DFT results

Crystal & Space group & Method & Remark & Density of states within about 0.2 eV of the Fermi energy [states/eV per atom] & Spin polarisation of the electronic states near the Fermi level [%] & Largest atomic spin magnetic moment [μB] \\
\hline
TiVCo$_2$Bi$_2$ & P$\bar{4}$m2 & MS0 & doubtful & 0.361 & 97.81 & 1.896 \\